DFT results

- Si4GeCSn2 [#6]: r2SCAN (remark: doubtful: the cell and its end members may not have kept one structure) mixing enthalpy with respect to P2/m Si2GeSn and P2/m Si2CSn 65.55 meV/atom